RPBE//r²SCAN+rVV10 run on initially bare Si(100), with buckled dimers (p(2×2)), after adsorbing 13.5 I per nm², reaction 1/2 I2(g) → I(surface), 1.18 nm² cell (remark: r2SCAN+rVV10 missed its lab check on metals; a rebuilt layer, which a real surface needn't reach) finished: mean reaction energy (from zero up to this coverage) = -0.48 eV, mean reaction energy (from 10.2 per nm² up to this coverage) = 0.32 eV
rev-vdW-DF2//r²SCAN+rVV10 run on initially bare W(110), after adsorbing 1.2 N per nm², reaction N(g) → N(surface), 0.85 nm² cell (remark: r2SCAN+rVV10 missed its lab check) finished: mean reaction energy (from zero up to this coverage) = -7.10 eV
rev-vdW-DF2//r²SCAN+rVV10 run on initially bare Nb(110), after adsorbing 3.3 O per nm², reaction H2O(g) → O(surface) + H2(g), 0.92 nm² cell (remark: r2SCAN+rVV10 missed its lab check) finished: mean reaction energy (from zero up to this coverage) = -2.56 eV
RPBE//r²SCAN+rVV10 run on previously adsorbate-free (10-10) face of GaN loaded with 4.1 HBr per square nanometer, reaction HBr(g) → HBr(surface, split or whole), 0.99 nm² cell (remark: not checked against measurements) finished: mean reaction energy (from zero up to this coverage) = -2.63 eV, mean reaction energy (from 3.0 per nm² up to this coverage) = -2.64 eV
r²SCAN+rVV10 run on N-adsorbed Mo(211) (θ = 12.4 N/nm², initially adsorbate-free surface), reaction N(g) → N(surface), 0.97 nm² cell (remark: this method missed its lab check; a rebuilt layer, which a real surface needn't reach; r2SCAN+rVV10's magnetism here may be an artefact) finished: mean reaction energy (from zero up to this coverage) = -6.39 eV
rev-vdW-DF2//r²SCAN+rVV10 run on partially Cl-substituted Ge(100)-(2×1) with one OH and one H per dimer and all OH on the same side of the row, 0.8 OH nm⁻² exchanged for Cl, reaction OH(surface) + HCl(g) → Cl(surface) + H2O(g), 1.28 nm² cell (remark: r2SCAN+rVV10 missed its lab check on metals) finished: mean reaction energy (from zero up to this coverage) = -0.62 eV
HSE06//r²SCAN+rVV10 run on chlorine-modified α-quartz SiO2(0001), obtained from the bare siloxane-terminated surface by replacing 1.4 O/nm² with 2 Cl apiece, reaction O(surface) + Cl2(g) → 2 Cl(surface) + 1/2 O2(g), 1.44 nm² cell (remark: not checked against measurements; a rebuilt layer, which a real surface needn't reach) finished: mean reaction energy (from zero up to this coverage) = 0.77 eV
RPBE//r²SCAN+rVV10 run on H-terminated 4H-SiC(000-1) (one H per top C) with 12.2 H per nm² replaced by F, reaction H(surface) + 1/2 F2(g) → F(surface) + 1/2 H2(g), 0.98 nm² cell (remark: r2SCAN+rVV10 missed its lab check on metals; a rebuilt layer, which a real surface needn't reach; on the hexagonally stacked one of this polytype's two terraces) finished: mean reaction energy (from zero up to this coverage) = -2.56 eV
RPBE//r²SCAN+rVV10 run on originally adsorbate-free β-Si3N4(10-10) following uptake of 1.5 H atoms nm⁻², reaction H(g) → H(surface), 1.32 nm² cell (remark: not checked against measurements) finished: mean reaction energy (from zero up to this coverage) = -3.73 eV
RPBE//r²SCAN+rVV10 run on H-adsorbed Au(100) (θ = 11.9 H/nm², initially adsorbate-free surface), reaction H(g) → H(surface), 1.34 nm² cell (remark: r2SCAN+rVV10 missed its lab check) finished: mean reaction energy (from zero up to this coverage) = -1.98 eV
rev-vdW-DF2//r²SCAN+rVV10 run on H-adsorbed Ag(111) (θ = 6.9 H/nm², initially adsorbate-free surface), reaction H(g) → H(surface), 0.86 nm² cell (remark: r2SCAN+rVV10 missed its lab check) finished: mean reaction energy (from zero up to this coverage) = -2.26 eV
RPBE//r²SCAN+rVV10 run on bare GaAs(110) following hydrogen adsorption, 8.9 × 10¹⁴ cm⁻² H added, reaction 1/2 H2(g) → H(surface), 1.35 nm² cell (remark: r2SCAN+rVV10 missed its lab check on metals) finished: mean reaction energy (from zero up to this coverage) = 0.01 eV, mean reaction energy (from 5.9 per nm² up to this coverage) = -0.05 eV
(RPA+rSE)@PBEsol//r²SCAN+rVV10 run on originally bare (1-102) face of alpha-Al2O3 with 0.8 oxygen atoms removed per square nanometer and 2 Cl put in place of each, reaction O(surface) + 2 HCl(g) → 2 Cl(surface) + H2O(g), 1.22 nm² cell (remark: not checked against measurements) finished: mean reaction energy (from zero up to this coverage) = -0.96 eV
HSE06//r²SCAN+rVV10 run on initially bare InP(110), after adsorbing 4.1 I per nm², reaction I(g) → I(surface), 1.47 nm² cell (remark: r2SCAN+rVV10 missed its lab check on metals; a rebuilt layer, which a real surface needn't reach) finished: mean reaction energy (from zero up to this coverage) = -2.22 eV
rev-vdW-DF2//r²SCAN+rVV10 run on N-adsorbed Al(100) (θ = 3.1 N/nm², initially adsorbate-free surface), reaction 1/2 N2(g) → N(surface), 1.27 nm² cell (remark: r2SCAN+rVV10 missed its lab check; a rebuilt layer, which a real surface needn't reach) finished: mean reaction energy (from zero up to this coverage) = -1.64 eV, mean reaction energy (from 0.8 per nm² up to this coverage) = -1.78 eV
r²SCAN+rVV10 run on hydroxyl-terminated monoclinic-phase HfO2(001) carrying 7.6 bridging OH groups per nm², after 1.9 OH groups per nm² were each replaced by one Br, reaction OH(surface) + 1/2 Br2(g) → Br(surface) + 1/2 O2(g) + 1/2 H2(g), 1.05 nm² cell (remark: not checked against measurements) finished: mean reaction energy (from zero up to this coverage) = 1.93 eV